DFT-HSE06 predicts that the (110) surface of CdZnS2 in Pmc21 (3.4 Å film) has an ionization potential of 6.49 eV.
PET-MAD-S 1.6 (machine-learned potential) gives the point defect V_W⁰ in TaWO4 in Cm, No. 8 (36-atom cell, from the pure elements) (remark: doubtful: it includes the strain energy of another functional's geometry) a defect formation energy of 3.60 eV.
r2SCAN+D3(BJ)-ATM predicts that the (101) surface of Mg2TiAu3 in P4/mmm (12.1 Å film) has a density of states within about 0.2 eV of the Fermi level of 0.530 states/eV per atom, a spin polarisation near the Fermi level of 16.99 % and a largest spin moment on one atom of 1.057 μB.
DFT-HSE06 gives FrGaSSe in P-1, No. 2 a theoretical smallest direct gap of 3.575 eV.
rVV10 predicts that a 2D form of MnSeTe in P3m1, No. 156 (3 layers) (remark: doubtful) has a work function of 4.70 eV.
DFT (LDA) gives LaTl5Te4 (110) in C2/m, No. 12 (8.9 Å film) a theoretical smallest direct gap of 1.272 eV.
DFT-r2SCAN gives the point defect V_Se⁰ (site 5 of 8) in Cd4HgZn3Se8 in Cm, No. 8 (32-atom cell, from the pure elements) a defect formation energy of 3.33 eV.
SevenNet-0 (machine-learned potential) gives the point defect V_N⁰ (site 1 of 6) in InAl2B3N6 in Cm, No. 8 (36-atom cell, from the pure elements) a defect formation energy of 2.58 eV.
DFT-PBEsol gives the point defect As_Te (site 2 of 2) in CsKNa2Te2 in P4mm, No. 99 (1 in 8) a substitution energy of 2.62 eV.
DFT (LDA) predicts that a 2D form of MgAl2Se4 in R-3m, No. 166 (2 layers) has a hole mass (harmonic mean over directions) of 0.520 m_e.
DFT-PBEsol predicts that Ca2RhN2 in I4/mmm has a density of states within about 0.2 eV of the Fermi level of 0.687 states/eV per atom, a shear modulus (Hill average) of 49.87 GPa, a Young's modulus (Hill average) of 126.9 GPa, an elastic constant C11 of 122.5 GPa, an elastic constant C12 of 66.60 GPa and an elastic constant C13 of 61.55 GPa.
DFT-HSE06 gives the (001) surface of BaY3Ru in Pmma (19.9 Å film) a work function of 2.74 eV.
DFT-HSE06 gives the point defect As_Te (site 3 of 3) in a sheet of ordered Sb2S0.5Te2.5 (1 in 10) a work function of 4.94 eV.
DFT-PBEsol gives the point defect V_Mn⁰ in Cs2MnSe2 in Ibam, No. 72 (30-atom cell, from the pure elements) (remark: not the ground state) a defect formation energy of 0.92 eV.
PET-OMAD-S (machine-learned potential) predicts that ordered HgSe0.2Te0.8 in I-4, No. 82 has a lowest optical phonon at the zone centre (negative if imaginary) of 17.85 cm⁻¹.
DFT-PBEsol gives the point defect Ag_Pd in PtPdNi3 in C2/m, No. 12 (1 in 6) a density of states within about 0.4 eV of the Fermi level of 1.453 states/eV per atom, a spin polarisation near the Fermi level of -53.61 %, a net spin moment of the cell of 15.88 μB and a largest spin moment on one atom of 0.784 μB.
PBEsol+DMFT predicts that a 2D form of Ni5AlSe2 in I4/mmm, No. 139 (3 layers) has a largest lasting moment of a d shell in the paramagnet of 0.088 μB, a largest instantaneous moment of a d shell of 1.023 μB and a mass enhancement of the quasiparticles of 1.383.
DFT-PBEsol predicts that Rb2ZrCl4Br2 in I4/m, No. 87 has a shear modulus (Hill average) of 4.94 GPa, a Young's modulus (Hill average) of 12.81 GPa, an elastic constant C11 of 19.72 GPa, an elastic constant C12 of 4.91 GPa and an elastic constant C13 of 7.42 GPa.
DFT-HSE06 gives TaNb2Mo8 in C2/m, No. 12 (remark: doubtful: it includes the strain energy of another functional's geometry) an energy of formation of -0.10 eV per atom.
SOGGA11 predicts that a neutral In interstitial in Y4Ni2InSn4 in P-1 (33-atom cell) has a density of states within about 0.4 eV of the Fermi level of 0.500 states/eV per atom.
DFT-PBEsol predicts that CaMgLa2 (110) in P4/mmm, No. 123 (11.3 Å film) has a theoretical band gap of 0.00 eV.
revTPSS gives a neutral Hf interstitial in Hf2Sn2S3Se5 in P3m1 (36-atom cell, from the pure elements) (remark: doubtful: it includes the strain energy of another functional's geometry) a defect formation energy of -2.50 eV.
DFT-r2SCAN predicts that a film with its surfaces parallel to the (101) planes of ZrCo2Ni4 (about 11 Å thick (on the ordered crystal's own axes), with Pt for the outermost Ni) has a density of states within about 0.2 eV of the Fermi level of 0.871 states/eV per atom, a spin polarisation near the Fermi level of -58.77 % and a largest spin moment on one atom of 2.001 μB.
DFT-HSE06 predicts that the point defect Zr_Hf⁰ in Hf2ZrC2N in P-3m1, No. 164 (24-atom cell, from the pure elements) (remark: doubtful: it includes the strain energy of another functional's geometry) has a defect formation energy of 0.02 eV.